Computed values

Q: What does r2SCAN meta-GGA give for a Ga dangling bond (backed by three N) with added S near the interface of Si3N4 on the polar faces of GaN (0.6 Å into the GaN from interface 1, the Ga face, (0001), of GaN against Si3N4) (remark: one site in one model; the site was built around H, so may be tight; a lower structure may be missing; the passivant also bonds to other atoms; not checked against measurements)?
A: The energy released on binding a free S atom, with the defect in charge state 0 both before and after is 3.01 eV.

Q: What does HSE06 hybrid DFT give for O-deficient site (V_O) with added S close to the a-HfO<sub>2</sub>/a-InGa<sub>3</sub>Zn<sub>2</sub>O<sub>8</sub> interface (in the amorphous HfO<sub>2</sub>, 0.2 Å away from interface 1) (remark: one site in one model; includes a wider rearrangement of the stack; a lower structure may be missing; the passivant doesn't stay bonded at the defect; an unsure charge correction; not checked against measurements)?
A: The E<sub>b</sub>(S) at E<sub>F</sub> = E<sub>V</sub> of a-InGa<sub>3</sub>Zn<sub>2</sub>O<sub>8</sub> (vs. free S atom, E<sub>b</sub> > 0 means bound) is 12.73 eV and the energy released on binding a free S atom, with the Fermi level at mid-gap of amorphous InGa<sub>3</sub>Zn<sub>2</sub>O<sub>8</sub> is 7.01 eV.

Task: estimate the HISS result for O-deficient site (V_O) with added S close to the a-HfO<sub>2</sub>/a-InGaZnO<sub>4</sub> interface (in the amorphous HfO<sub>2</sub>, 0.0 Å away from interface 1) (remark: one site in one model; includes a wider rearrangement of the stack; not checked against measurements).
Answer: energy released on binding a free S atom, with the defect in charge state +1 both before and after 4.55 eV and energy released on binding a free S atom, with the defect in charge state 0 both before and after 5.26 eV

Q: What does HISS give for O-deficient site (V_O) with added S close to the a-SiO<sub>2</sub>/a-InGaZnO<sub>4</sub> interface (in the amorphous InGaZnO<sub>4</sub>, 0.7 Å away from interface 2) (remark: one site in one model; a lower structure may be missing; not checked against measurements)?
A: The energy released on binding a free S atom, with the defect in charge state +2 both before and after is 1.91 eV, the E<sub>b</sub>(S) at E<sub>F</sub> = E<sub>V</sub> of a-InGaZnO<sub>4</sub> (vs. free S atom, E<sub>b</sub> > 0 means bound) is 1.91 eV, the energy released on binding a free S atom, with the Fermi level at mid-gap of amorphous InGaZnO<sub>4</sub> is 1.91 eV and the energy gain on capture of a free S atom (positive if bound), Fermi level at the a-InGaZnO<sub>4</sub> conduction band minimum is 4.05 eV.

Q: What does HISS give for a Si dangling bond (backed by three Si, a model of the Pb1 centre) with added S near the interface of Si4O5N2 on Si(001) (1.1 Å into the Si from interface 2) (remark: one site in one model; the site was built around H, so may be tight; a lower structure may be missing; the passivant also bonds to other atoms; not checked against measurements)?
A: The energy released on binding a free S atom, with the defect in charge state +1 both before and after is 2.90 eV, the energy released on binding a free S atom, with the defect in charge state 0 both before and after is 2.38 eV, the energy released on binding a free S atom, with the defect in charge state -1 both before and after is 2.81 eV, the S detachment energy to a free atom (electron chemical potential at the Si valence band top, positive if bound) is 2.90 eV, the binding energy relative to an isolated S atom with the Fermi level at Si midgap (positive = bound) is 2.42 eV and the sulfur binding energy referenced to the free atom for a Fermi level at the silicon conduction band edge (positive when bound) is 2.74 eV.

Q: What does HISS give for O-deficient site (V_O) with added S close to the a-La<sub>2</sub>O<sub>3</sub>/a-SiO<sub>2</sub> interface (in the amorphous La<sub>2</sub>O<sub>3</sub>, 0.5 Å away from interface 1) (remark: one site in one model; a nearby site is lower; a lower state of another sort isn't counted; a lower structure may be missing; includes a wider rearrangement of the stack; not checked against measurements)?
A: The energy released on binding a free S atom, with the defect in charge state +2 both before and after is 5.21 eV and the E<sub>b</sub>(S) at E<sub>F</sub> = E<sub>V</sub> of a-La<sub>2</sub>O<sub>3</sub> (vs. free S atom, E<sub>b</sub> > 0 means bound) is 5.21 eV.

Q: What does HISS give for O-deficient site (V_O) with added S close to the a-ZrO<sub>2</sub>/a-Al<sub>2</sub>O<sub>3</sub> interface (in the amorphous Al<sub>2</sub>O<sub>3</sub>, 0.1 Å away from interface 1) (remark: one site in one model; includes a wider rearrangement of the stack; a lower structure may be missing; the passivant doesn't stay bonded at the defect; an unsure charge correction; not checked against measurements)?
A: The E<sub>b</sub>(S) at E<sub>F</sub> = E<sub>V</sub> of a-ZrO<sub>2</sub> (vs. free S atom, E<sub>b</sub> > 0 means bound) is 11.74 eV.

Q: What does r2SCAN meta-GGA give for an O vacancy with added S near the interface of amorphous HfO2 on amorphous In2O3 (5.4 Å into the amorphous HfO2 from interface 1) (remark: one site in one model; a nearby site is lower; a lower state of another sort isn't counted; a lower structure may be missing; not checked against measurements)?
A: The energy released on binding a free S atom, with the defect in charge state +2 both before and after is 2.25 eV.

Task: estimate the HISS result for the S-decorated V_O near the interface between the (100) face of orthorhombic Hf<sub>0.5</sub>Zr<sub>0.5</sub>O<sub>2</sub> and amorphous SiO<sub>2</sub> (in orthorhombic Hf<sub>0.5</sub>Zr<sub>0.5</sub>O<sub>2</sub>, 0.3 Å from interface 1) (remark: one site in one model; the passivant doesn't stay bonded at the defect; includes a wider rearrangement of the stack; its depth differs with its charge; not checked against measurements).
Answer: binding energy (positive if bound) relative to a free S atom (Fermi level at the VBM of orthorhombic Hf0.5Zr0.5O2) 10.91 eV